Computed values

We ran optB88-vdW//rev-vdW-DF2 on the reaction CH3OH* → CH2OH* + H* on Ru(10-15) precovered with 1.8 acac per nm² (1.69 nm² cell, acac: acetylacetonate) (remark: the same calculation in rev-vdW-DF2 missed its lab check on clean surfaces' barriers; any barrier to entering the layer is left out) and found that its energy of the activated complex relative to the reactant in the gas phase is -0.46 eV. When the reaction HCOOH* → COOH* + H* on Mo(321) precovered with 7.2 Cl per nm² (1.11 nm² cell) is calculated with rev-vdW-DF2 (remark: this method missed its lab check on clean surfaces' barriers; the barrier may be too high, as the path starts above the reactants' lowest state; any barrier to entering the layer is left out), the energy of the activated complex relative to the reactant in the gas phase is -0.48 eV.